DFT results

Tl5InTe4 (P-1) by r2SCAN+rVV10 -> magnetic moment 0.00 Bohr magnetons per atom
Tl5ScO4 (P2_1/m) by r2SCAN+rVV10 -> magnetic moment 0.00 Bohr magnetons per atom
Gd3InSi (Cmmm) by r²SCAN -> magnetic moment 4.79 Bohr magnetons per atom
Si4C12ClF15 (P1) by r2SCAN+rVV10 -> magnetic moment 0.00 Bohr magnetons per atom
Li6Al (R-3m) by PBE -> magnetic moment 0.00 Bohr magnetons per atom
AuTaCl7 (P1) by r²SCAN -> magnetic moment 0.00 Bohr magnetons per atom
Mg2ZnN2 (I4/mmm) by PBE -> magnetic moment 0.00 Bohr magnetons per atom
Li3Fe5O12 (R3) by r²SCAN (remark: the magnetic order is undecided) -> magnetic moment 0.00 Bohr magnetons per atom
Th3NiAs6 (P2_1/m) by r²SCAN -> magnetic moment 0.00 Bohr magnetons per atom
MgAu3 (I4/mmm) by PBE -> magnetic moment 0.00 Bohr magnetons per atom
LiPt6Be (R-3) by r²SCAN -> magnetic moment 0.00 Bohr magnetons per atom
K2FeTiSe4 (P2/c) by r²SCAN -> magnetic moment 0.00 Bohr magnetons per atom
Co3Ni3BP2 (P-62m) by r²SCAN -> magnetic moment 0.25 Bohr magnetons per atom
B3CN3 (R3m) by r²SCAN -> magnetic moment 0.00 Bohr magnetons per atom
W2Ni3Os3 (Pm) by PBE -> magnetic moment 0.00 Bohr magnetons per atom
BiThN2I (Cmcm) by r2SCAN+rVV10 -> magnetic moment 0.00 Bohr magnetons per atom
I (elemental iodine) (I4/mmm) by r2SCAN+D3 -> magnetic moment 0.00 Bohr magnetons per atom
CsThCl3F2 (Pnma) by r2SCAN+rVV10 -> magnetic moment 0.00 Bohr magnetons per atom
Li5Cu2C12 (P-3m1) by PBE -> magnetic moment 0.00 Bohr magnetons per atom
Bi4SnTe7 (P-3m1) by vdW-DF-cx -> magnetic moment 0.00 Bohr magnetons per atom
MgNi2MnO4 (P2) by r2SCAN+U -> magnetic moment 0.25 Bohr magnetons per atom
KLa2TaO6 (P2_1/c) by PBE -> magnetic moment 0.00 Bohr magnetons per atom
SrMgSbF (P4/nmm) by r²SCAN -> magnetic moment 0.00 Bohr magnetons per atom
ErS2 (P4/nmm) by PBEsol (remark: 4f moments left out) -> magnetic moment 0.00 Bohr magnetons per atom
Li4IrO4 (Cm) by r²SCAN (remark: the magnetic order is undecided) -> magnetic moment 0.02 Bohr magnetons per atom
KNaSiF6 (sodium potassium fluorosilicate) (F-43m) by r²SCAN -> magnetic moment 0.00 Bohr magnetons per atom
Y2Co15Ni2 (C2/m) by r²SCAN -> magnetic moment 1.39 Bohr magnetons per atom
SrCaLu2O5 (Cmcm) by r²SCAN -> magnetic moment 0.00 Bohr magnetons per atom
TlYSe2 (P6_3/mmc) by r2SCAN+rVV10 -> magnetic moment 0.00 Bohr magnetons per atom
Pd4Sn7Bi (R3m) by r²SCAN -> magnetic moment 0.00 Bohr magnetons per atom
MnTcBr6 (P-31m) by r2SCAN+U+rVV10 (remark: the magnetic order is undecided) -> magnetic moment 0.00 Bohr magnetons per atom
Mg2TaN3 (C2/m) by HSE06 -> magnetic moment 0.00 Bohr magnetons per atom